DFT results

Calculations on zirconium disilicide(010) (Cmcm) with r2SCAN yield a work function of 4.2 eV. In experiments on ZrSi2 (Cmcm), the work function is 3.95 eV. With PBEsol, we obtain for Sc7As4Te3(01-18) (R-3m) a work function of 3.1 eV. Calculations on Au2Be(001) (I4/mmm) with LDA yield a work function of 5.4 eV. Calculations on LuCuZnAs2(102) (Pnma) with r2SCAN yield a work function of 3.8 eV. With r2SCAN, we obtain for Cu6Zn6Al(001) (I4/mmm) a work function of 3.9 eV. With r2SCAN, we obtain for α-pentatantalum trisilicide(310) a work function of 4.1 eV. With r2SCAN, we obtain for LiLaMg2(310) (F-43m) a work function of 2.9 eV. With r2SCAN, we obtain for ScMnCo4Al2(01-15) (R-3m) a work function of 4.2 eV. Calculations on the (211) surface of Ir4Zn3Al (Im-3m) with r2SCAN yield a work function of 4.8 eV.